Simulation summary

Formula; Symmetry; Case; Theory; IR intensity of the strongest mode between 150 and 245 cm⁻¹ [km/mol per formula unit]; Volume-normalized sum of IR mode intensities from 150 to 245 cm⁻¹ [km/mol per Å³]; Fraction of the full-spectrum IR intensity in the strongest line between 150 and 245 cm⁻¹ [%]; Highest zone-centre vibrational wavenumber excluding the longitudinal-optical (LO) shift [cm^-1]
Li5Cu2Fe5O12 (lithium copper iron oxide); Imm2; window: 150 245; r2SCAN+U+rVV10; 1316; 17.07; 7; 626